Computed values

Q: What does r2SCAN give for the (100) Sn₂GaIn₆ surface [C2/m] (18.6 Å film) (remark: doubtful)?
A: The near-Fermi-level density of states (DOS, window half-width ≈ 0.2 eV) is 0.407 states/eV per atom.

Q: What does HSE12s give for the (112̄0) Ga₄YbMg surface [P6̄m2] (10.9 Å film)?
A: The near-Fermi-level density of states (DOS, window half-width ≈ 0.2 eV) is 0.351 states/eV per atom.